Compound, Symmetry, System, Theory, Result, measured
ordered Sr₂Zr₀.₅Ti₀.₅GeO₆, P3₂21, -, DFT-HSE06, theoretical energy gap 4.23 eV, -
Ti₂Hf₇Ge₂N₈, P6̄m2, -, DFT-r2SCAN, magnetization M 0.00 μB/atom, -
KAg2VO4, C2/c, -, r2SCAN+rVV10, density 4.97 g/cm^3; formation energy with respect to competing phases 36 meV atom⁻¹; atomisation energy per atom 4.57 eV atom⁻¹, -
ordered Rb₀.₅Li₁.₅ScSbTe, R3m, -, DFT-HSE06, theoretical minimum direct energy gap 1.60 eV; bandgap calculated with spin–orbit coupling (SOC) 0.75 eV, -
molybdenum monocarbide (001), Immm, -, DFT-r2SCAN, work function 5.34 eV, MoC (phase not stated): work function = 3.8 eV
CaCu5-type lanthanum pentanickel, -, -, DFT-r2SCAN, density 8.56 g/cm^3; formation energy with respect to competing phases -33 meV atom⁻¹; atomisation energy per atom 4.77 eV atom⁻¹; D(E_F) 0.70 per eV per atom, "density = 8.3 g/cm³ (298 K, as-cast)"
KSrRh3PtBi4, Pm, (10-2) surface, r2SCAN+rVV10, surface energy σ 0.80 J/m², -
ScRu2Sb, Fm-3m, -, r2SCAN+rVV10, ΔE_f -0.67 eV atom⁻¹, -